Compound  Symmetry  Method  θ$_{D}$^el [K]
hexagonal HfMoN$_{2}$  No. 187  PBEsol  508.0